Simulation summary

With harmonic transition-state theory on RPBE//rev-vdW-DF2, we obtain for the reaction Pt(CH3)3(Cp)* → Pt(CH3)2(Cp)* + CH3* on Si-terminated PtSi(011) (axes b < a < c) precovered with 5.7 I per nm² (1.58 nm² cell) (remark: the surface itself rearranges; may be too fast, as any rise to the separated fragments isn't counted) a log10 of the unblocked reaction probability per gas-surface encounter at 300 °C (no blocking by the layer) of -27.5.
Calculations on the CH3CH2OH* → CH3CHOH* + H* step on an Ru(0001) slab with 1.9 chd per nm² already adsorbed (1.59 nm² cell, chd: 1,3-cyclohexadiene) with harmonic transition-state theory on optB88-vdW//rev-vdW-DF2 (remark: the same calculation in rev-vdW-DF2 missed its lab check on clean surfaces' barriers; any barrier to entering the layer is left out) yield a log10 of the unblocked reaction probability per gas-surface encounter at 300 °C (no blocking by the layer) of -3.5.
Calculations on the reaction H2O* → OH* + H* on Rh(111) precovered with 2.5 Me-amd per nm² (1.57 nm² cell, Me-amd: N,N'-dimethylacetamidinate) with harmonic transition-state theory on r2SCAN+rVV10//rev-vdW-DF2 (remark: the same calculation in rev-vdW-DF2 missed its lab check on clean surfaces' barriers; any barrier to entering the layer is left out; the slab's lower magnetic state isn't used) yield a log10 of the unblocked reaction probability per gas-surface encounter at 300 °C (no blocking by the layer) of -3.4.
With harmonic transition-state theory on rev-vdW-DF2, we obtain for the SiH4* → SiH3* + H* elementary reaction on Si-terminated MnP-type RhSi ((011) facet, axes b < a < c) with an Cl precoverage of 8.8 per nm² (simulation cell of 1.58 nm² in the surface plane) (remark: this method missed its lab check on clean surfaces' barriers; any barrier to entering the layer is left out; the saddle is mainly another motion than the bond's breaking) a log10 of the unblocked reaction probability per gas-surface encounter at 300 °C (no blocking by the layer) of -4.7.
With harmonic transition-state theory on rev-vdW-DF2, we obtain for MoCl5(a) → MoCl4(a) + Cl(a) on the Mo(321) surface with a preadsorbed silicon density of 5.4 atoms/nm² (simulation cell of 1.11 nm² in the surface plane) (remark: this method missed its lab check on clean surfaces' barriers; may be too fast, as any rise to the separated fragments isn't counted) a log10 of the reactive sticking coefficient at 300 °C of 0.0.
With harmonic transition-state theory on RPBE//rev-vdW-DF2, we obtain for the reaction AlH3(N(CH3)3)* → AlH3* + N(CH3)3* on Al-terminated Al3Ti(110) precovered with 6.4 I per nm² (simulation cell of 1.4 nm² in the surface plane) (remark: the layer has a lower arrangement that the search missed; any barrier to entering the layer is left out; only an estimate, as no saddle converged; may be too fast, as any rise to the separated fragments isn't counted) a log10 of the unblocked reaction probability per gas-surface encounter at 300 °C (no blocking by the layer) of -10.2.
With harmonic transition-state theory on r2SCAN+rVV10//rev-vdW-DF2, we obtain for Al(CH3CH(CH2)CH3)2(C5H5)_ads → Al(CH3CH(CH2)CH3)(C5H5)_ads + CH3CH(CH2)CH3_ads on the Al-terminated NiAl (100) surface (remark: the same calculation in rev-vdW-DF2 missed its lab check on barriers) a log10 of the reactive sticking coefficient at 300 °C of 0.0.
Calculations on the reaction Al(EtCp)(CH3)2* → Al(EtCp)(CH3)* + CH3* on Al/Ru-terminated RuAl(110) with harmonic transition-state theory on rev-vdW-DF2 (remark: this method missed its lab check on barriers) yield a log10 of the reactive sticking coefficient at 300 °C of 0.0.
Calculations on the reaction SiH2I2* → SiHI2* + H* on Co/Si-terminated CoSi(100) precovered with 8.5 Cl per nm² (1.17 nm² cell) with harmonic transition-state theory on rev-vdW-DF2 (remark: this method missed its lab check on clean surfaces' barriers; the layer rearranges into a higher form than its reference, and a lower one may exist) yield a log10 of the unblocked reaction probability per gas-surface encounter at 300 °C (no blocking by the layer) of -15.7.
With harmonic transition-state theory on RPBE//rev-vdW-DF2, we obtain for the dissociation of adsorbed Co(CO)3(NO) into adsorbed Co(CO)2(NO) and CO on mixed Al/Co-terminated CoAl(110) precovered with 14.3 aluminum atoms per nm² (simulation cell of 0.91 nm² in the surface plane) (remark: the surface itself rearranges; only an estimate, as no saddle converged; may be too fast, as any rise to the separated fragments isn't counted) a log10 of the reactive sticking coefficient at 300 °C of 0.0.
Calculations on the reaction Ni(CH2CHCH2)(Cp)* → Ni(cyclo[CCHCHCHCH])(CH2CHCH2)* + H* on Ni/Si-terminated NiSi(111) precovered with 4.3 I per nm² (simulation cell of 1.16 nm² in the surface plane) with harmonic transition-state theory on optB88-vdW//rev-vdW-DF2 (remark: the same calculation in rev-vdW-DF2 missed its lab check on clean surfaces' barriers; the barrier may be too high, as the path starts above the reactants' lowest state; the layer rearranges into a higher form than its reference, and a lower one may exist; any barrier to entering the layer is left out; may be too fast, as any rise to the separated fragments isn't counted) yield a log10 of the unblocked reaction probability per gas-surface encounter at 300 °C (no blocking by the layer) of -3.8.
With harmonic transition-state theory on rev-vdW-DF2, we obtain for the splitting of surface-bound AlI3 into surface-bound AlI2 and I on the Al/Ir-terminated (110) face of IrAl already carrying 9.8 adsorbed fluorine atoms per square nanometer (simulation cell of 1.02 nm² in the surface plane) (remark: this method missed its lab check on clean surfaces' barriers; the layer has a lower arrangement that the search missed; the barrier may be too high, as the path starts above the reactants' lowest state; the saddle has no imaginary mode on a rigid slab; the surface itself rearranges; the layer rearranges into a higher form than its reference, and a lower one may exist; the search may have missed a lower arrangement of the layer; may include a further rebuilding of the surface; may be too fast, as any rise to the separated fragments isn't counted) a log10 of the unblocked reaction probability per gas-surface encounter at 300 °C (no blocking by the layer) of 0.0.
Calculations on the reaction O2* → 2 O* on Ir(111) precovered with 7.8 Cl per nm² (1.03 nm² cell) with harmonic transition-state theory on rev-vdW-DF2 (remark: this method missed its lab check on clean surfaces' barriers; the layer rearranges into a higher form than its reference, and a lower one may exist; the search may have missed a lower arrangement of the layer; any barrier to entering the layer is left out) yield a log10 of the unblocked reaction probability per gas-surface encounter at 300 °C (no blocking by the layer) of 0.0.
Calculations on the reaction Ti(N(CH3)2)4* → Ti(CH3NCH2)(N(CH3)2)3* + H* on Si-terminated C54-TiSi2(111) precovered with 5.5 I per nm² (simulation cell of 1.82 nm² in the surface plane) with harmonic transition-state theory on r2SCAN+rVV10//rev-vdW-DF2 (remark: the same calculation in rev-vdW-DF2 missed its lab check on clean surfaces' barriers; the barrier may be too high, as the path starts above the reactants' lowest state; any barrier to entering the layer is left out; may be too fast, as any rise to the separated fragments isn't counted) yield a log10 of the unblocked reaction probability per gas-surface encounter at 300 °C (no blocking by the layer) of -5.0.
Calculations on the reaction SiHCl3* → SiCl3* + H* on Si-terminated tetragonal MoSi2(112) precovered with 8.1 CO per nm² (1.24 nm² cell) with harmonic transition-state theory on r2SCAN+rVV10//rev-vdW-DF2 (remark: the same calculation in rev-vdW-DF2 missed its lab check on clean surfaces' barriers; the layer has a lower arrangement that the search missed; the surface itself rearranges; counts from the reactant's rearranged layer; the top may be too high, as its layer is in a higher form than the reactant's; may include a further rebuilding of the surface; any barrier to entering the layer is left out; only an estimate, as no saddle converged; may be too fast, as any rise to the separated fragments isn't counted) yield a log10 of the unblocked reaction probability per gas-surface encounter at 300 °C (no blocking by the layer) of -7.5.
With harmonic transition-state theory on rev-vdW-DF2, we obtain for the reaction Ni(CH2CHCH2)2* → Ni(CH2CHCH2)* + CH2CHCH2* on Ni-terminated δ-Ni2Si(100) (axes b < a < c) precovered with 22.9 Ni per nm² (simulation cell of 1.05 nm² in the surface plane) (remark: this method missed its lab check on clean surfaces' barriers; no saddle, as the path falls straight to the products; may be too fast, as any rise to the separated fragments isn't counted) a log10 of the reactive sticking coefficient at 300 °C of 0.0.